DFT results

| Compound | Space group | Case | Functional | Result |
|---|---|---|---|---|
| W2BSi | P-6m2, No. 187 | - | DFT-PBEsol | density of states N(E) averaged over approximately EF ± 0.2 eV 0.584 states/eV per atom; average Fermi velocity 3.848 10⁵ m/s; modulus of rigidity (Hill average) 88.19 GPa; Hill-averaged Young's modulus 238.5 GPa; C11 314.7 GPa; C12 257.0 GPa |
| titanium tantalum silicide (TiTaSi2) | Pmm2, No. 25 | - | DFT-PBE | density of states N(E) averaged over approximately EF ± 0.2 eV 0.551 states/eV per atom; average Fermi velocity 4.963 10⁵ m/s |
| TaWCN | Pmm2, No. 25 | +3% uniaxial deformation along [001], cell otherwise fixed | DFT-PBE | density of states N(E) averaged over approximately EF ± 0.2 eV 0.100 states/eV per atom; elastic strain energy 18.53 meV atom⁻¹; uniaxial stress (tension positive) 17.89 GPa |
| Ca2LaSiP | P4mm, No. 99 | - | DFT-PBEsol | density of states N(E) averaged over approximately EF ± 0.2 eV 0.170 states/eV per atom |